Simulation summary

Q: What does r2SCAN+rVV10 give for copper(II) bromide (C2/m) (at T = 300 K)?
A: The lattice thermal conductivity along the a axis within a single 100 nm grain is 0.80 W m-1 K-1, the intragrain lattice thermal conductivity along b for a grain size of 100 nm is 5.3 W m-1 K-1 and the c-axis lattice thermal conductivity of a single 100 nm grain is 0.42 W m-1 K-1.

Task: estimate the r2SCAN result for Sr₂CuO₂F₂ (I4/mmm) (at T = 300 K).
Answer: lattice thermal conductivity along the a axis within a single 100 nm grain 6.0 W m-1 K-1, intragrain lattice thermal conductivity along b for a grain size of 100 nm 6.0 W m-1 K-1 and c-axis lattice thermal conductivity of a single 100 nm grain 3.3 W m-1 K-1

Q: What does r2SCAN give for zinc diphosphide (Pna2₁) (at T = 600 K)?
A: The lattice thermal conductivity along the a axis within a single 100 nm grain is 3.7 W m-1 K-1, the intragrain lattice thermal conductivity along b for a grain size of 100 nm is 3.7 W m-1 K-1 and the c-axis lattice thermal conductivity of a single 100 nm grain is 4.0 W m-1 K-1.

Task: estimate the r2SCAN result for ordered In₀.₅Al₀.₅N (I-42d) (at T = 300 K).
Answer: lattice thermal conductivity along the a axis within a single 100 nm grain 16 W m-1 K-1, intragrain lattice thermal conductivity along b for a grain size of 100 nm 16 W m-1 K-1 and c-axis lattice thermal conductivity of a single 100 nm grain 14 W m-1 K-1

Task: estimate the r2SCAN+U result for MgCoPdO₄ (Imma) (at T = 600 K).
Answer: lattice thermal conductivity along the a axis within a single 100 nm grain 6.2 W m-1 K-1, intragrain lattice thermal conductivity along b for a grain size of 100 nm 8.3 W m-1 K-1 and c-axis lattice thermal conductivity of a single 100 nm grain 5.2 W m-1 K-1

Q: What does r2SCAN+rVV10 give for Sr2CaS3 (P-3m1) (at 600 K)?
A: The lattice thermal conductivity along the a axis within a single 100 nm grain is 3.1 W m-1 K-1, the intragrain lattice thermal conductivity along b for a grain size of 100 nm is 3.1 W m-1 K-1 and the c-axis lattice thermal conductivity of a single 100 nm grain is 2.3 W m-1 K-1.

Q: What does r2SCAN give for barium tetragermanate-type BaSi₄O₉ (P321) (at T = 300 K)?
A: The lattice thermal conductivity along the a axis within a single 100 nm grain is 2.5 W m-1 K-1, the intragrain lattice thermal conductivity along b for a grain size of 100 nm is 2.5 W m-1 K-1 and the c-axis lattice thermal conductivity of a single 100 nm grain is 8.9 W m-1 K-1.

Task: estimate the r2SCAN+rVV10 result for Sn₃S₄ (C2/m) (at T = 300 K).
Answer: lattice thermal conductivity along the a axis within a single 100 nm grain 0.93 W m-1 K-1, intragrain lattice thermal conductivity along b for a grain size of 100 nm 1.8 W m-1 K-1 and c-axis lattice thermal conductivity of a single 100 nm grain 0.55 W m-1 K-1

Q: What does r2SCAN give for CoGa₂Se₄ (I-4) (at T = 600 K)?
A: The lattice thermal conductivity along the a axis within a single 100 nm grain is 2.6 W m-1 K-1, the intragrain lattice thermal conductivity along b for a grain size of 100 nm is 2.6 W m-1 K-1 and the c-axis lattice thermal conductivity of a single 100 nm grain is 3.4 W m-1 K-1.

Q: What does r2SCAN give for BiRuO₄ (C2/c) (at T = 300 K)?
A: The lattice thermal conductivity along the a axis within a single 100 nm grain is 4.1 W m-1 K-1, the intragrain lattice thermal conductivity along b for a grain size of 100 nm is 3.1 W m-1 K-1 and the c-axis lattice thermal conductivity of a single 100 nm grain is 4.6 W m-1 K-1.

Task: estimate the r2SCAN result for CdHPO3 (R-3) (at 300 K).
Answer: lattice thermal conductivity along the a axis within a single 100 nm grain 1.4 W m-1 K-1, intragrain lattice thermal conductivity along b for a grain size of 100 nm 1.4 W m-1 K-1 and c-axis lattice thermal conductivity of a single 100 nm grain 1.6 W m-1 K-1

Q: What does r2SCAN give for Sm₄Ge₃S₁₂ (R3c) (at T = 300 K)?
A: The lattice thermal conductivity along the a axis within a single 100 nm grain is 0.39 W m-1 K-1, the intragrain lattice thermal conductivity along b for a grain size of 100 nm is 0.39 W m-1 K-1 and the c-axis lattice thermal conductivity of a single 100 nm grain is 0.71 W m-1 K-1.

Q: What does r2SCAN+U give for CoFeF₄ (P2₁/c) (at T = 300 K)?
A: The lattice thermal conductivity along the a axis within a single 100 nm grain is 6.7 W m-1 K-1, the intragrain lattice thermal conductivity along b for a grain size of 100 nm is 5.7 W m-1 K-1 and the c-axis lattice thermal conductivity of a single 100 nm grain is 6.8 W m-1 K-1.

Q: What does r2SCAN+rVV10 give for KSnAsS₅ (Pbam) (at T = 300 K)?
A: The lattice thermal conductivity along the a axis within a single 100 nm grain is 0.32 W m-1 K-1, the intragrain lattice thermal conductivity along b for a grain size of 100 nm is 0.37 W m-1 K-1 and the c-axis lattice thermal conductivity of a single 100 nm grain is 0.73 W m-1 K-1.

Q: What does r2SCAN+rVV10 give for BaSrCa₂Te₄ (P2/m) (at T = 600 K)?
A: The lattice thermal conductivity along the a axis within a single 100 nm grain is 1.7 W m-1 K-1, the intragrain lattice thermal conductivity along b for a grain size of 100 nm is 1.7 W m-1 K-1 and the c-axis lattice thermal conductivity of a single 100 nm grain is 1.7 W m-1 K-1.

Task: estimate the r2SCAN result for zinc hexafluorogermanate (R-3) (at T = 300 K).
Answer: lattice thermal conductivity along the a axis within a single 100 nm grain 3.9 W m-1 K-1, intragrain lattice thermal conductivity along b for a grain size of 100 nm 3.9 W m-1 K-1 and c-axis lattice thermal conductivity of a single 100 nm grain 5.1 W m-1 K-1

Q: What does r2SCAN give for Na₂CuScF₇ (Pnma) (at T = 300 K)?
A: The lattice thermal conductivity along the a axis within a single 100 nm grain is 1.4 W m-1 K-1, the intragrain lattice thermal conductivity along b for a grain size of 100 nm is 1.4 W m-1 K-1 and the c-axis lattice thermal conductivity of a single 100 nm grain is 1.2 W m-1 K-1.

Q: What does r2SCAN give for Sr₂BN₂I (P2₁/m) (at T = 300 K)?
A: The lattice thermal conductivity along the a axis within a single 100 nm grain is 0.81 W m-1 K-1, the intragrain lattice thermal conductivity along b for a grain size of 100 nm is 2.5 W m-1 K-1 and the c-axis lattice thermal conductivity of a single 100 nm grain is 0.75 W m-1 K-1.

Task: estimate the r2SCAN result for BeCdGe₂P₄ (I-4) (at T = 300 K).
Answer: lattice thermal conductivity along the a axis within a single 100 nm grain 6.7 W m-1 K-1, intragrain lattice thermal conductivity along b for a grain size of 100 nm 6.7 W m-1 K-1 and c-axis lattice thermal conductivity of a single 100 nm grain 4.7 W m-1 K-1

Task: estimate the r2SCAN result for CaMoO4 (I41/amd) (at 300 K).
Answer: lattice thermal conductivity along the a axis within a single 100 nm grain 2.5 W m-1 K-1, intragrain lattice thermal conductivity along b for a grain size of 100 nm 2.5 W m-1 K-1 and c-axis lattice thermal conductivity of a single 100 nm grain 1.9 W m-1 K-1

Q: What does r2SCAN give for Mg₂OSe (Pmmn) (at T = 300 K)?
A: The lattice thermal conductivity along the a axis within a single 100 nm grain is 5.2 W m-1 K-1, the intragrain lattice thermal conductivity along b for a grain size of 100 nm is 8.3 W m-1 K-1 and the c-axis lattice thermal conductivity of a single 100 nm grain is 3.4 W m-1 K-1.

Task: estimate the r2SCAN+rVV10 result for Y₂SeS₂ (Immm) (at T = 300 K).
Answer: lattice thermal conductivity along the a axis within a single 100 nm grain 7.0 W m-1 K-1, intragrain lattice thermal conductivity along b for a grain size of 100 nm 5.7 W m-1 K-1 and c-axis lattice thermal conductivity of a single 100 nm grain 2.8 W m-1 K-1

Task: estimate the r2SCAN+rVV10 result for BaGd₂Se₄ (Pnma) (at T = 600 K).
Answer: lattice thermal conductivity along the a axis within a single 100 nm grain 0.65 W m-1 K-1, intragrain lattice thermal conductivity along b for a grain size of 100 nm 1.5 W m-1 K-1 and c-axis lattice thermal conductivity of a single 100 nm grain 0.78 W m-1 K-1

Q: What does r2SCAN give for MgMnIn4S8 (R3m) (at 300 K)?
A: The lattice thermal conductivity along the a axis within a single 100 nm grain is 2.3 W m-1 K-1, the intragrain lattice thermal conductivity along b for a grain size of 100 nm is 2.3 W m-1 K-1 and the c-axis lattice thermal conductivity of a single 100 nm grain is 2.3 W m-1 K-1.

Q: What does r2SCAN+rVV10 give for RbSmTe₂ (R-3m) (at T = 300 K)?
A: The lattice thermal conductivity along the a axis within a single 100 nm grain is 2.4 W m-1 K-1, the intragrain lattice thermal conductivity along b for a grain size of 100 nm is 2.4 W m-1 K-1 and the c-axis lattice thermal conductivity of a single 100 nm grain is 1.5 W m-1 K-1.

Q: What does r2SCAN give for Cu₃TaSe₂S₂ (Cmm2) (at T = 600 K)?
A: The lattice thermal conductivity along the a axis within a single 100 nm grain is 1.7 W m-1 K-1, the intragrain lattice thermal conductivity along b for a grain size of 100 nm is 1.6 W m-1 K-1 and the c-axis lattice thermal conductivity of a single 100 nm grain is 1.6 W m-1 K-1.

Q: What does r2SCAN give for SrScAsH₂ (Cmcm) (at T = 600 K)?
A: The lattice thermal conductivity along the a axis within a single 100 nm grain is 5.0 W m-1 K-1, the intragrain lattice thermal conductivity along b for a grain size of 100 nm is 2.4 W m-1 K-1 and the c-axis lattice thermal conductivity of a single 100 nm grain is 3.9 W m-1 K-1.

Q: What does r2SCAN+rVV10 give for NiPtS4 (P2/m) (at 300 K)?
A: The lattice thermal conductivity along the a axis within a single 100 nm grain is 24 W m-1 K-1, the intragrain lattice thermal conductivity along b for a grain size of 100 nm is 37 W m-1 K-1 and the c-axis lattice thermal conductivity of a single 100 nm grain is 3.5 W m-1 K-1.

Q: What does r2SCAN+rVV10 give for BaTm2Se4 (Pnma) (at 300 K)?
A: The lattice thermal conductivity along the a axis within a single 100 nm grain is 1.2 W m-1 K-1, the intragrain lattice thermal conductivity along b for a grain size of 100 nm is 2.9 W m-1 K-1 and the c-axis lattice thermal conductivity of a single 100 nm grain is 1.3 W m-1 K-1.

Q: What does r2SCAN+rVV10 give for Mg₂Ga₂Se₃S₂ (P-3m1) (at T = 300 K)?
A: The lattice thermal conductivity along the a axis within a single 100 nm grain is 7.2 W m-1 K-1, the intragrain lattice thermal conductivity along b for a grain size of 100 nm is 7.2 W m-1 K-1 and the c-axis lattice thermal conductivity of a single 100 nm grain is 0.61 W m-1 K-1.

Q: What does r2SCAN give for AgCuVO4 (I-4) (at 300 K)?
A: The lattice thermal conductivity along the a axis within a single 100 nm grain is 2.0 W m-1 K-1, the intragrain lattice thermal conductivity along b for a grain size of 100 nm is 2.0 W m-1 K-1 and the c-axis lattice thermal conductivity of a single 100 nm grain is 0.63 W m-1 K-1.

Q: What does r2SCAN+U give for MnTa2O6 (P42/mnm) (at 300 K)?
A: The lattice thermal conductivity along the a axis within a single 100 nm grain is 4.9 W m-1 K-1, the intragrain lattice thermal conductivity along b for a grain size of 100 nm is 4.9 W m-1 K-1 and the c-axis lattice thermal conductivity of a single 100 nm grain is 4.0 W m-1 K-1.